Calculations on Zn on Mo's site in MoP (P-6m2) with PBEsol on r²SCAN geometries (remark: not checked against measurements) yield a defect formation energy of dissolved Zn, chemical potentials fixed by bulk Zn and bulk Mo of 2.93 eV.

With RPBE ΔSCF on r²SCAN+rVV10 geometries, we obtain for a surface Ti atom (bonded to 5 N, and to O of the adsorbate; 0.1 Å above the adsorbate-free surface's top heavy atom) beside reacted SOCl2 (split into OS (on Ti) and 2 × Cl (on Ti)) on clean TiN(100) (coverage 0.86 per nm²) (remark: its lab check passed, but had no case like this; its calibration, in a metal, may not carry over; other products may be lower) a Ti 2p3/2 binding energy (referenced to the Fermi level, calibrated to one measured line) of 455.29 eV.

Calculations on Ba on Hf's site next to Zr on Hf's site in monoclinic HfO2 (P21/c) (charge -1, spin 1/2, about C1 symmetry, nucleus: Hf with 7 O at 1.98 to 2.31 Å, 2.29 Å from the atom with the most spin) with HSE06 (remark: this charge is never the stable one; the isotropic part lacks core polarization) yield an isotropic hyperfine coupling constant of ¹⁷⁷Hf of -20.0 MHz and a ¹⁷⁷Hf anisotropic hyperfine parameter b (A∥ = a + 2b) of -0.64 MHz.

Calculations on P on Ta's site in amorphous Ta50Si20N30 (mean over sites) with r2SCAN (remark: not checked against measurements; a learned potential made the glass; some hops don't start from their lowest state; some hops differ from the host atom's; only 2 sites gave a value; sites were chosen for an easy hop of the host's atom) yield an Eb(solute–V_Ta), neighbouring pair, positive for attraction of 0.14 eV and an Ea(vacancy hop) − Ea(Ta self-hop), from barrier difference minus vacancy binding of -1.71 eV.

With LAK with a full core hole on r²SCAN geometries, we obtain for an O atom (neighbours Zn at 1.90 Å (which has 4 O), In at 2.05 Å (5 O), In at 2.08 Å (6 O)) in amorphous In-Ga-Zn oxide (In:Ga:Zn = 3:1:2) (defect-free, quenched sample 7, 1 eV broadening, energy scale calibrated to ZnO's measured peak) (remark: not checked against measurements; a learned potential made the glass) an O K-edge absorption intensity at the top of peak 1 of 2 (as a cross section) of 0.81 Mb and an oxygen K-edge photoabsorption cross section at peak 2 of 2 of 0.39 Mb.

With r2SCAN, we obtain for a native C interstitial neighboring a substitutional Sn atom in diamond (C) (charge -1, Cs symmetry, further mode above the host's phonon bands: the 2nd highest of 3 calculated, largest on a C with 4 C as neighbours) (remark: the defect has a further local mode, which wasn't calculated) a harmonic frequency of 1402 1/cm.

Calculations on the gas-phase dissociation PdCpF → PdF + Cp with CCSD(T)//ωB97X-D3(BJ) (remark: not checked against measurements; a ground state's spin is unsure) yield a bond dissociation energy (BDE) at 0 K of 2.45 eV.

Calculations on Hf on Y's site next to a vacancy of O in cubic Y2O3 (Ia-3) (in its lowest form at each charge) with DD-r²SCAN (remark: the supercell may bias an open shell's anisotropy; not checked against measurements) yield a lowest principal value of the force dipole tensor at defect charge q = 0 (positive when it dilates the crystal) of -7.1 eV, a second-largest principal component of the elastic dipole tensor for charge state 0 (positive if the defect expands the lattice) of -4.7 eV and a maximum eigenvalue of the elastic dipole tensor Pij for q = 0 (positive = expansive) of -2.1 eV.

With rev-vdW-DF2, we obtain for the reaction Al(dmap)Cl* → Al(dmap)* + Cl* on Al/Cu-terminated θ-CuAl2(101) (dmap: 1-dimethylamino-2-propoxide) (remark: this method puts whole depositions too far uphill) a ΔE_rxn (species adsorbed separately) of 0.23 eV.

With r²SCAN molecular dynamics, we obtain for the Ga knock-on in cubic GaSb (No. 216) (bonded to 4 Sb, 144-atom cell at 0 K, kicked about 3° off [100], 53° from pointing at a bonded neighbour, on a line that passes 2.0 Å from the Sb atom 4.7 Å ahead, one trajectory after a recoil of 13.1 eV) an E_kin of the PKA at 655.84 fs of 0.12 eV, an E_kin of the PKA at 978.34 fs of 0.40 eV and an E_kin of the PKA at 1465.84 fs of 0.32 eV.

With HSE06, we obtain for a Si dangling bond (backed by two C and one N) with B in place of the Si near the interface of nitrided SiO2 on 4H-SiC(11-20) (0.7 Å into the 4H-SiC from interface 1) (remark: one site in one model; one charge is only metastable; this method missed its lab check) a defect level (0/-1) above EV of 4H-SiC of 3.44 eV and a defect level (-1/-2) above EV of 4H-SiC of 3.87 eV.

Calculations on Si2Cl6/NiSi2(111) (Si-terminated, Si precoverage 15.6 nm⁻²) (1.15 nm² cell) with r²SCAN+rVV10//rev-vdW-DF2 (remark: the same calculation in rev-vdW-DF2 missed its lab check on clean surfaces) yield a binding energy to the surface (negative if bound) of -0.47 eV and an E_ads − E_ads(clean surface), positive if weaker of 0.04 eV.

Calculations on a N vacancy neighboring a S-on-N substitution in wurtzite GaN (No. 186) (net spin 1 μB at charge +1 and 0 μB at charge 0) with DD-r²SCAN yield a ΔQ (+1/0) of 2.71 amu^½ Å and a peak atomic displacement for the +1/0 charge-state pair of 0.18 Å.

With r²SCAN + one-dimensional multiphonon theory with HSE06 coupling, we obtain for N on O's site in bixbyite In2O3 (Ia-3) (net spin 1 μB at charge 0 and 0 μB at charge -1) (remark: the host also self-traps holes; from an extrapolated curve; other routes probably dominate; such values missed their lab check badly, and real capture can be far faster) a hole trapping cross-section at 300 K, direct multiphonon mechanism, trap charge -1 before capture of 3.9e-15 cm².

Calculations on a Sn-on-Ga substitution neighboring a Ca-on-Ga substitution in beta-Ga2O3 (No. 12) (in its lowest form at each charge) with HSE06 (remark: not checked against measurements) yield a defect relaxation volume for q = 0 of 18.2 Å3, a slope of the defect formation energy versus biaxial strain in the (001) plane (tensile positive) for charge state 0 of -315 meV/% and a strain coefficient of the formation energy for uniaxial stress along [100], tension positive, charge state q = 0 of -65 meV/%.

With DD-RSH-CAM, we obtain for a B-on-Pb substitution in B1 PbSe a shortest B–Se bond length, q = +1 of 1.96 Å and a B off-site displacement, q = +1 of 1.41 Å.

With rev-vdW-DF2, we obtain for the reaction Ru(cymene)(chd)* → Ru(cyclo[CH2CHCHCHCHCH])(cymene)* + H* on Ru(10-15) precovered with 5.9 NH per nm² (1.69 nm² cell, chd: 1,3-cyclohexadiene, cymene: p-cymene) (remark: the layer rearranges into a higher form than its reference, and a lower one may exist; the search may have missed a lower arrangement of the layer) a r(C···H) of the scissile bond in the transition structure of 1.46 Å, a rigid-slab imaginary frequency at the first-order saddle point, given as a positive number of 771 1/cm, a q_ads(TS), net Bader charge of -0.71 e and a zero-point energy correction to the forward activation energy of -0.10 eV.

With r²SCAN+rVV10, we obtain for V_O defect in the interface region of a-Al2O3 on a-InGa3Zn2O8 (2.3 Å into the amorphous InGa3Zn2O8 from interface 2, total charge 0, reaction: the O vacancy + H2 → 2 H on its cations) (remark: one path at one site in one model; only one step of a longer route, starting from an intermediate; not checked against measurements) an initial-state energy on the reaction path, measured from the bare neutral site and isolated H2 of 0.76 eV and an apparent reaction barrier measured from the isolated neutral site and gaseous H2 of 1.20 eV.

Calculations on the first-order saddle point on the gas-phase addition pathway from MoO2Cl2 + HCOOH to MoO(HCOO)(OH)Cl2 (singlet path) with ωB97X-D3(BJ) yield a H-O distance (breaking bond) of 1.84 Å, a H-O Mayer bond order (breaking bond) of 0.07, a r(Mo–O) for the bond being formed of 2.00 Å, a MBO of the forming Mo–O bond of 0.73, a r(H–O) for the bond being formed of 0.99 Å and a MBO of the forming H–O bond of 0.87.

With HSE06 on r²SCAN geometries, we obtain for a Ga atom (neighbours O at 1.82, 1.87, 1.94 and 1.99 Å; nearest metal Ga at 2.91 Å; 2.08 Å from the defect) at an O vacancy with one H 2.7 Å away (charge 0; as H on metal; the missing O was bonded to 2 In and 2 Ga; the metals nearest to the vacant site are In at 1.9 Å, Ga at 2.1 Å, In at 2.2 Å, Ga at 2.5 Å and Ga at 3.6 Å) in amorphous In-Ga oxide (In:Ga = 2:1) (remark: a learned potential made the glass; this form is never the stable one in HSE06) a spin-up minus spin-down s-electron count in the atomic PAW sphere of 0.031 electrons, a np↑ − np↓ within the atomic PAW sphere of 0.043 electrons and an on-site d spin population (PAW sphere) of 0.011 electrons.

Calculations on TiCl4/Si2H6 thermal ALD of Ti5Si3 (TiCl4 dosed first) on Si/Ti-terminated Ti5Si3(0001) (doses: 10 Pa for 2 s then 100 Pa for 10 s, with 5 s purges) with a mean-field microkinetic model on r²SCAN+rVV10//rev-vdW-DF2 (worse than guessing on published processes) (remark: this model missed its lab check; some by-products' volatility is assumed; self-limited growth, off the film's composition) yield a net Si loading per cycle at T = 400 °C of 1.8 atoms/nm² and a net Ti loading per cycle at T = 400 °C of 0.92 atoms/nm².

With HSE06, we obtain for the divacancy in diamond-cubic Ge (net spin 1 μB at charge -1 and 2 μB at charge -2) (remark: the spin is unsure; a lower electronic state was found; less sure for a partly filled level; depends on the cell's size) a trap level Et − Ev (-2/-1) of 0.32 eV and a trap depth Ec − Et (-2/-1) of 0.48 eV.

Calculations on an O atom (neighbours Ga at 1.89 Å (which has 5 O), Ga at 1.91 Å (4 O), In at 2.20 Å (5 O); 2.2 Å from the defect) at an O vacancy holding one H (charge +1; as H on metal; the missing O was bonded to 3 Ga; nearest metals Ga at 1.9 Å, Ga at 2.1 Å, Ga at 2.4 Å, Ga at 3.4 Å and Ga at 3.6 Å) in amorphous In-Ga-O with In:Ga = 1:5 with LAK on r²SCAN geometries (remark: such values missed their lab check; a learned potential made the glass; includes a lasting rearrangement of the glass) yield a ¹⁷O quadrupolar coupling constant C_Q of 5.47 MHz and an asymmetry parameter η of the electric field gradient tensor of 0.49.

Calculations on O on N's site next to a vacancy of B in h-BN (P63/mmc) (at the measured lattice, charge 0, spin 1, about C2v symmetry, nucleus: N with 2 B at 1.40 Å, with the most spin, mean of 2 alike) with DD-PBE0 on HSE06 geometries yield a ¹⁴N isotropic hyperfine coupling constant of 38.1 MHz, a ¹⁴N anisotropic hyperfine constant b (A∥ = a + 2b) of 20.7 MHz, a ¹⁴N nuclear quadrupole coupling constant of 4.50 MHz and an atomic spin population (Voronoi partitioning) of 0.852 electrons.

Calculations on interstitial O at the (112)[1-10] symmetric tilt grain boundary in C11b MoSi2 (1.22 solute atoms per nm²) with PBEsol (remark: not checked against measurements) yield an energy of segregation from the same kind of site in bulk MoSi2 to the most stable site (negative if bound) of -1.81 eV.

Calculations on Mg-doped monoclinic Hf0.25Zr0.75O2 (P21/c) with Mg on 6.25% of cation sites and charge-compensating vacancies on 3.12% of O sites (stress-free, one quasi-random Zr23Hf7Mg2O62 cell) with r²SCAN+rVV10 (remark: not checked against measurements) yield a BH of 200 GPa and a G_VRH of 91 GPa.

With optB88-vdW//rev-vdW-DF2, we obtain for the reaction Zr(CH3O)(MeCp)2(CH3)* → Zr(CH3O)(MeCp)(CH3)* + (MeCp)* on Al-terminated D023-ZrAl3(110) (remark: this method puts whole depositions too far uphill) a ΔE_rxn (species adsorbed separately) of -0.57 eV.

Calculations on the reaction Hf* + 4 F* + Zn(C2H5)2(g) → Hf vacancy + HfF3(C2H5)(g) + ZnF(C2H5)(g) at a top Hf atom (originally bonded to 6 F; already out on the surface, 6.3 Å from its lattice site) on F-covered monoclinic HfO2(-111), 18.3 F atoms/nm² (in a rebuilt form of the surface, 1.31 nm² cell) with ωB97M-V//r²SCAN+rVV10 (remark: r2SCAN+rVV10 missed its lab check on which materials etch; the surface has many rebuilt forms, and lower ones may exist; the surface is metastable, as it has a lower form) yield a ΔE_rxn per atom removed (overall reaction) of 3.63 eV.

With r2SCAN, we obtain for B bound to the Hf vacancy in cubic CHf (No. 225) (B next to 4 C, host C displaced off the lattice sites) a smallest ħω of the three localized B modes in a rigid host lattice of 40 meV, a B vibrational energy ħω (middle of three modes, frozen host lattice) of 56 meV and a ħω_max of the three B modes (fixed host) of 94 meV.

Calculations on HCl* → Cl* + H* on Si-terminated tetragonal WSi2(112) with 12.1 preadsorbed F atoms per nm² (1.24 nm² cell) with optB88-vdW//rev-vdW-DF2 (remark: the same calculation in rev-vdW-DF2 missed its lab check on clean surfaces' barriers; the surface itself rearranges; the layer has a lower arrangement that the search missed; the layer rearranges into a higher form than its reference, and a lower one may exist; the search may have missed a lower arrangement of the layer; may include a further rebuilding of the surface; the saddle is mainly another motion than the bond's breaking) yield a forward activation barrier from the adsorbed reactant of 0.80 eV.

Calculations on a surface Ti atom (bonded to 8 Si, and to Cl of the adsorbate; 0.1 Å above the adsorbate-free surface's top heavy atom; one of 3 alike) beside reacted WCl6 (split into Cl3W (on Si and Ti) and 3 × Cl (on Ti)) on bare C54-phase TiSi2(001) (coverage 0.64 per nm²) with r²SCAN on r²SCAN+rVV10 geometries (remark: the thin slab distorts; the surface is metastable, as it has a lower form; other products may be lower) yield a Bader effective charge of titanium in the ground state of 1.40 e, a q_Bader(Ti) with the core hole (hole charge included) of 1.00 e and a range (max − min) of Ti 2p3/2 shifts over like atoms in the initial-state approximation of 0.08 eV.

Calculations on the reaction cyclo[CH(CH3)CH2N(CH3)2SiHO]* → SiHOCH(CH2N(CH3)2)(CH3)* on Ni(111) with harmonic transition-state theory on rev-vdW-DF2 (remark: this method missed its lab check on barriers; only an estimate, as no saddle converged) yield a log₁₀ of the forward rate constant kf (s⁻¹) at 200 °C of 8.7, a log₁₀ of the forward rate constant kf (s⁻¹) at 300 °C of 9.5, a log₁₀ of the forward rate constant kf (s⁻¹) at 400 °C of 10.0 and a log10(k_−1/s⁻¹), reverse step, T = 300 °C of 12.5.